{"formula": "Pb2LaClF6", "sg": "R3m", "xc": "r²SCANh", "mean atomic volume [A^3/atom]": 17.4}
{"formula": "Mg4Rh7As6", "sg": "Im-3m, No. 229", "xc": "DFT-PBE", "E_form [eV atom⁻¹]": -0.64}
{"formula": "Sr4FeSnO8", "sg": "P4/mmm, No. 123", "xc": "DFT (r2SCAN)", "remark": "the magnetic order is undecided", "maximum local magnetic moment [μ_B]": 3.12, "magnetization [T]": 0.23, "abs(P(E_F)) [%]": 29, "E(lowest non-FM order) − E(FM) [meV per magnetic atom]": 0.0}
{"formula": "Cs2PdF4", "sg": "P4/mmm", "xc": "r²SCAN+rVV10", "magnetic moment per atom [μ_B/atom]": 0.00}